| formula | space group | theory | result |
|---|---|---|---|
| hexagonal Ta$_{7}$Fe$_{3}$B$_{8}$ | P6/mmm, hexagonal | DFT (r2SCAN) | distance between nearest boron atoms 1.82 Å; shortest Fe–B bond length 2.34 Å; shortest Ta–B bond length 2.39 Å |
| orthorhombic uranyl metavanadate | Pnma, orthorhombic | DFT (r2SCAN) | shortest V–O bond length 1.65 Å; shortest U–O bond length 1.76 Å |
| orthorhombic SrHgSnS$_{4}$ | Ama2, orthorhombic | r2SCAN+rVV10 | shortest Sn–S bond length 2.35 Å; shortest Hg–S bond length 2.44 Å; shortest Sr–S bond length 3.06 Å |
| tetragonal Ta$_{3}$In | P4/mmm, tetragonal | DFT (r2SCAN) | distance between nearest tantalum atoms 2.83 Å; shortest Ta–In bond length 2.97 Å |
| tetragonal La$_{2}$Ir$_{3}$AgSb$_{4}$ | P$\bar{4}$m2, tetragonal | DFT (r2SCAN) | shortest Ir–Sb bond length 2.60 Å; shortest Ag–Sb bond length 2.73 Å; shortest La–Sb bond length 3.49 Å |
| rhombohedral ordered BaTe$_{0.5}$S$_{0.5}$ | R3m, rhombohedral | r2SCAN+rVV10 | shortest Ba–S bond length 3.22 Å; shortest Ba–Te bond length 3.46 Å |
| C8H5MnO3 | P21/c | r2SCAN+rVV10 | shortest H–C bond length 1.08 Å; shortest C–O bond length 1.15 Å; shortest Mn–C bond length 1.76 Å |
| orthorhombic InAm$_{2}$NbO$_{7}$ | Imma, orthorhombic | DFT (r2SCAN) | shortest Nb–O bond length 1.98 Å; shortest In–O bond length 2.14 Å; shortest Am–O bond length 2.25 Å |
| Cs2SrMnBr6 | P-3m1 | r2SCAN+U+rVV10 | shortest Mn–Br bond length 2.72 Å; shortest Sr–Br bond length 2.99 Å; shortest Cs–Br bond length 3.76 Å |
| orthorhombic Er$_{2}$TeSe$_{2}$ | Immm, orthorhombic | r2SCAN+rVV10 | shortest Er–Se bond length 2.80 Å; shortest Er–Te bond length 3.02 Å |
| Pd12CuAu6 | R-3 | DFT (r2SCAN) | distance between nearest palladium atoms 2.74 Å; shortest Pd–Cu bond length 2.75 Å; shortest Pd–Au bond length 2.80 Å |
| Y6MgRu2 | Immm | DFT (r2SCAN) | distance between nearest ruthenium atoms 2.56 Å; shortest Y–Ru bond length 2.73 Å; shortest Mg–Ru bond length 3.09 Å; shortest Y–Mg bond length 3.19 Å |
| monoclinic Sr$_{3}$CaMg | C2/m, monoclinic | DFT (r2SCAN) | shortest Sr–Mg bond length 3.62 Å; shortest Sr–Ca bond length 3.99 Å |
| orthorhombic Ta$_{5}$GaAlSn | Fmmm, orthorhombic | DFT (r2SCAN) | distance between nearest tantalum atoms 2.54 Å; distance between nearest aluminum atoms 2.58 Å; shortest Ta–Ga bond length 2.67 Å; shortest Ta–Sn bond length 2.83 Å |
| C18H16BrFO2 | P1 | r2SCAN+rVV10 | shortest C–H bond length 1.08 Å; shortest C–O bond length 1.21 Å; distance between nearest carbon atoms 1.39 Å; shortest C–F bond length 1.41 Å; shortest C–Br bond length 1.90 Å |
| Zn2InAsO6 | C2/c | DFT (r2SCAN) | shortest As–O bond length 1.79 Å; shortest Zn–O bond length 1.94 Å; shortest In–O bond length 2.11 Å |
| tetragonal Sc$_{2}$Mg$_{2}$Pd | I4/mmm, tetragonal | DFT (r2SCAN) | shortest Sc–Pd bond length 2.83 Å; distance between nearest magnesium atoms 3.07 Å |
| CaNi3Zn2 | P6/mmm | DFT (r2SCAN) | shortest Ni–Zn bond length 2.43 Å; shortest Ca–Zn bond length 2.95 Å |
| K2Pd(NO3)4 | P21/c | DFT (r2SCAN) | shortest N–O bond length 1.22 Å; shortest Pd–O bond length 2.01 Å; shortest K–O bond length 2.73 Å |
| tetragonal La$_{5}$Pd$_{2}$Al | I4/mcm, tetragonal | DFT (r2SCAN) | distance between nearest palladium atoms 3.01 Å; shortest La–Pd bond length 3.12 Å; shortest La–Al bond length 3.41 Å |
| tetragonal Zr$_{2}$Ti$_{5}$Co$_{2}$Pd | P4/mbm, tetragonal | DFT (r2SCAN) | shortest Ti–Co bond length 2.40 Å; shortest Ti–Pd bond length 2.73 Å; shortest Zr–Co bond length 2.86 Å |
| monoclinic Tl$_{3}$Pu$_{2}$TiSe$_{6}$ | C2/m, monoclinic | r2SCAN+rVV10 | shortest Ti–Se bond length 2.66 Å; shortest Pu–Se bond length 2.90 Å; shortest Tl–Se bond length 3.23 Å |
| orthorhombic YMgNi$_{10}$ | Pmmm, orthorhombic | DFT (r2SCAN) | distance between nearest nickel atoms 2.36 Å; shortest Mg–Ni bond length 2.66 Å; shortest Y–Ni bond length 2.79 Å |
| TiFeNi2 | P4/mmm | DFT (r2SCAN) | distance between nearest nickel atoms 2.54 Å; shortest Ti–Fe bond length 2.54 Å |
| C3H6N10O | P21/c | r2SCAN+rVV10 | shortest H–N bond length 1.02 Å; shortest O–N bond length 1.27 Å; distance between nearest nitrogen atoms 1.29 Å; shortest C–N bond length 1.33 Å |
| monoclinic Cu$_{2}$HgI$_{3}$Cl | Cm, monoclinic | r2SCAN+rVV10 | shortest Cu–Cl bond length 2.30 Å; shortest Cu–I bond length 2.59 Å; shortest Hg–Cl bond length 2.75 Å |
| monoclinic iridium tetraiodide | C2/m, monoclinic | r2SCAN+rVV10 | shortest Ir–I bond length 2.66 Å; distance between nearest iodine atoms 2.78 Å |
| monoclinic Na$_{3}$RhO$_{4}$ | P2/c, monoclinic | DFT (r2SCAN) | shortest Rh–O bond length 1.91 Å; shortest Na–O bond length 2.25 Å |
| rocksalt holmium nitride | - | DFT (r2SCAN) | shortest Ho–N bond length 2.43 Å |
| monoclinic NbV$_{2}$Al$_{2}$ | C2/m, monoclinic | DFT (r2SCAN) | distance between nearest vanadium atoms 2.57 Å; shortest Nb–V bond length 2.63 Å; shortest V–Al bond length 2.70 Å |
| K2TiSb2S6 | C2/m | r2SCAN+rVV10 | shortest Ti–S bond length 2.46 Å; shortest Sb–S bond length 2.69 Å; shortest K–S bond length 3.13 Å |
| orthorhombic BaLa$_{2}$GeN$_{4}$ | Cmcm, orthorhombic | DFT (r2SCAN) | shortest Ge–N bond length 1.83 Å; shortest La–N bond length 2.47 Å; shortest Ba–N bond length 3.00 Å |